According to r2SCAN+rVV10, Se2S (space group P1) has a K/G of 1.86, a compressional wave velocity of 2.63 km s⁻¹, a transverse sound velocity of 1.47 km s⁻¹, an average acoustic velocity of 1.64 km s⁻¹, a T<sub>Debye</sub> of 160 K and a minimum lattice thermal conductivity of 0.33 W/m-K. According to DFT-r2SCAN, Na<sub>2</sub>Al<sub>2</sub>O(BO<sub>3</sub>)<sub>2</sub> (space group P-31c) has a B quadrupolar coupling constant C<sub>Q</sub> (absolute value) of 2.62 MHz and a highest-frequency B NQR line of 1.31 MHz. At the DFT-r2SCAN level, Y<sub>2</sub>Sc<sub>4</sub>Sn<sub>3</sub>O<sub>2</sub> (space group I4/mmm) (remark: metallic, and in good metals electrons carry most of the heat) shows a K/G of 1.59, a compressional wave velocity of 5.50 km s⁻¹, a transverse sound velocity of 3.22 km s⁻¹, an average acoustic velocity of 3.57 km s⁻¹, a T<sub>Debye</sub> of 384 K and a minimum lattice thermal conductivity of 0.87 W/m-K. According to DFT-r2SCAN, Ag<sub>3</sub>ZnAl<sub>2</sub> (space group Imma) has an average Bader charge of Ag of -0.66 e, an average Bader charge of Zn of 0.19 e and an average Bader charge of Al of 0.90 e. According to DFT-r2SCAN, YAu2Al3 (space group P6/mmm) has an interband ε<sub>2</sub> at 3 eV of 15 and an interband ε<sub>2</sub> at 5 eV of 7.0. According to DFT-r2SCAN, CaMgCu (space group P-62m) has a D(E<sub>F</sub>) of 0.53 per eV per atom. According to DFT-r2SCAN, Ti2SbS (space group R3m) has a D(E<sub>F</sub>) of 0.65 per eV per atom. According to DFT-r2SCAN, Zr<sub>5</sub>Ga (space group P-62m) has an E<sub>f</sub> of -0.15 eV per atom. At the r2SCAN+rVV10 level, Gd<sub>10</sub>C<sub>4</sub>Cl<sub>17</sub> (space group P-1) shows a shear modulus G of 12.8 GPa, a tensile modulus of 33.5 GPa, a Poisson's coefficient ν of 0.31, a ρ<sub>calc</sub> of 4.73 g/cm^3, a modulus of hydrostatic compression of 28.1 GPa and an elastic anisotropy index Aᵁ of 5.3. According to DFT-r2SCAN, Y<sub>2</sub>Ni<sub>3</sub>PtSi<sub>4</sub> (space group P-4m2) has a per-atom electron population of the occupied Si(3p) states of 3.0 and a barycentre of the filled part of the Si 3p band referenced to the Fermi energy of -3.88 eV. According to DFT-r2SCAN, LaNiBN (space group P4/nmm) has an EFG tensor eigenvalue V<sub>zz</sub> for N of -0.89 ×10²¹ V/m², an electric field gradient asymmetry η at the nitrogen nucleus of 0.00, a N quadrupolar coupling constant C<sub>Q</sub> (absolute value) of 0.440 MHz and a highest-frequency N NQR line of 0.330 MHz. According to DFT-r2SCAN, Hf<sub>3</sub>Pt<sub>4</sub>Sb<sub>4</sub> (space group I-42m) has a distance to the convex hull of 0.0 meV/atom, a crystal binding energy relative to isolated atoms of 5.69 eV per atom, a ρ<sub>calc</sub> of 11.87 g/cm^3 and a formation enthalpy with spin-orbit coupling of -0.952 eV per atom. At the r2SCAN+U level, CaMoO3 (space group C2/c) shows an elastic modulus c<sub>44</sub> of 79.2 GPa, an elastic modulus c<sub>55</sub> of 103 GPa, an elastic modulus c<sub>66</sub> of 74.1 GPa, an elastic modulus c<sub>15</sub> of -8.5 GPa, an elastic modulus c<sub>25</sub> of 38.9 GPa and an elastic modulus c<sub>35</sub> of 13.6 GPa. At the DFT-r2SCAN level, CeCr4Al8 (space group I4/mmm) shows an EFG tensor eigenvalue V<sub>zz</sub> for Cr of -3.09 ×10²¹ V/m², an electric field gradient asymmetry η at the chromium nucleus of 0.73, a Cr quadrupolar coupling constant C<sub>Q</sub> (absolute value) of 11.2 MHz and a highest-frequency Cr NQR line of 6.08 MHz. At the DFT-r2SCAN level, Y<sub>3</sub>RhIr<sub>2</sub>InSn<sub>2</sub> (space group Amm2) shows a shear modulus G of 39.5 GPa, a tensile modulus of 107 GPa, a Poisson's coefficient ν of 0.35, a ρ<sub>calc</sub> of 9.70 g/cm^3, a modulus of hydrostatic compression of 120 GPa and an elastic anisotropy index Aᵁ of 0.98. According to DFT-r2SCAN, Sc<sub>9</sub>Ga<sub>3</sub>O<sub>2</sub> (space group P-3m1) has a per-atom electron population of the occupied O(2p) states of 4.9 and a barycentre of the filled part of the O 2p band referenced to the Fermi energy of -7.10 eV. According to r2SCAN+rVV10, C10H12CdCl2CuN4O7 (space group P-1) has a density of states effective mass for electrons of 14 m0, a conduction band effective density of states N<sub>c</sub> at room temperature of 1.3e+21 cm⁻³, a spacing of the two lowest conduction bands in the spin channel of the CBM of 0.01 eV, a separation between E<sub>c</sub>↑ and E<sub>c</sub>↓ of 0.24 eV, a m*<sub>DOS</sub>,h of 14 m0 and an effective density of states in the valence band at room temperature of 1.2e+21 cm⁻³. According to r2SCAN+rVV10, Cs<sub>2</sub>TeBr (space group Cmcm) has a Te–Te nearest-neighbor distance of 3.04 Å and a distance between the nearest cesium and bromine atoms of 3.50 Å. According to DFT-r2SCAN, LaCoRuGa2 (space group I-4m2) has an average Bader charge of La of 1.55 e, an average Bader charge of Co of -0.37 e, an average Bader charge of Ru of -0.84 e and an average Bader charge of Ga of -0.17 e. At the DFT-r2SCAN level, ordered Hf<sub>0.5</sub>Zr<sub>0.5</sub>In (space group Cmmm) shows an average interband dielectric loss factor ε″ over the 800–2500 nm band of 17. According to DFT-r2SCAN, Ba2YHO3 (space group P4/nmm) has a distance to the convex hull of 0.0 meV/atom, a crystal binding energy relative to isolated atoms of 5.45 eV per atom and a ρ<sub>calc</sub> of 5.17 g/cm^3. According to DFT-r2SCAN, Hf<sub>3</sub>Ru<sub>3</sub>SiP<sub>2</sub> (space group P-62m) has a reflectivity (450 nm) of 50 %, a reflectivity (550 nm) of 54 %, a reflectivity (633 nm) of 50 % and a reflectivity (650 nm) of 50 %. At the DFT-r2SCAN level, LaPt2Si (space group Cmcm) shows a reflectivity (450 nm) of 39 %, a reflectivity (550 nm) of 39 %, a reflectivity (633 nm) of 46 % and a reflectivity (650 nm) of 45 %. According to r2SCAN+U+rVV10, ordered Cs<sub>0.5</sub>Rb<sub>0.5</sub>CoCl<sub>4</sub> (space group P-1) has a VB1–VB2 splitting in the spin channel of the VBM of 0.00 eV. At the DFT-r2SCAN level, BaCaGa4 (space group Imm2) shows a 5d-projected local density of states at the Fermi level per eV per barium atom of 0.13, a 3d-projected local density of states at the Fermi level per eV per calcium atom of 0.11, a 4s-projected local density of states at the Fermi level per eV per gallium atom of 0.030 and a 4p-projected local density of states at the Fermi level per eV per gallium atom of 0.13. At the r2SCAN+rVV10 level, (NH<sub>4</sub>)<sub>2</sub>NbCl<sub>6</sub> (space group Fm-3m) shows a density of states effective mass for electrons of 2.4 m0, a conduction band effective density of states N<sub>c</sub> at room temperature of 9.4e+19 cm⁻³, a spacing of the two lowest conduction bands in the spin channel of the CBM of 0.00 eV, a separation between E<sub>c</sub>↑ and E<sub>c</sub>↓ of 0.47 eV, an effective mass of a hole (m*<sub>h</sub>) of 4.6 m0 and a m*<sub>DOS</sub>,h of 7.7 m0. At the DFT-r2SCAN level, Sr<sub>2</sub>Au<sub>5</sub>Al<sub>3</sub> (space group Ibam) shows a distance between the nearest gold and aluminum atoms of 2.54 Å and a distance between the nearest strontium and gold atoms of 3.16 Å. According to r2SCAN+U, MnIn(BF<sub>4</sub>)F<sub>2</sub> (space group C2) has a saturation magnetization of 0.36 T. At the r2SCAN+rVV10 level, Sr3AuI3 (space group P21/m) shows an average Bader charge of Sr of 1.43 e, an average Bader charge of Au of -1.84 e and an average Bader charge of I of -0.82 e. At the DFT-r2SCAN level, YMg<sub>5</sub>Ir (space group Cmcm) shows an unscreened Drude ħω_p of 3.94 eV, a minimum Drude plasma frequency over polarization directions of 3.11 eV, an energy of the lowest plasmon mode of 12.24 eV, a plasmonic figure of merit −ε′/ε″ at 633 nm of 0.70, a solar absorptance of an opaque sample of 30 % and a VLT (10 nm film) of 28 %. According to DFT-r2SCAN, RhIr2 (space group Immm) has a plasma energy of 8.55 eV, a v<sub>F</sub>,rms of 6.46 ×10⁵ m/s, a resistivity–mean free path product (ρλ) of 4.66 ×10⁻¹⁶ Ω m², a smallest principal plasma frequency of 7.98 eV, a Drude plasma energy (maximum over directions) of 9.12 eV and a ρλ along the most favorable axis of 4.01 ×10⁻¹⁶ Ω m². According to r2SCAN+U+rVV10, Sn<sub>2</sub>VF<sub>6</sub> (space group C2/m) has an average Bader charge of Sn of 1.61 e, an average Bader charge of V of 1.62 e and an average Bader charge of F of -0.81 e.